Formula; Case; Method; Remark; Shortest Ni–Al bond [Å]; Largest bond length d(Ni–Al) [Å]; Minimum Ni–Ni bond length [Å]; d_max(Ni–Ni) [Å]; Ni–Ga bond length to the adsorbate [Å]
clean NiAl(110); "surface Ni atom (bonded to 6 Al and 4 Ni, and to Ga of the adsorbate; 0.2 Å below the adsorbate-free surface's top heavy atom) beside intact adsorbed GaEt3, adsorbed at an areal density of 1.08/nm²"; r2SCAN+rVV10; at best metastable, as a reacted form is lower; 2.39; 2.51; 2.76; 2.90; 2.49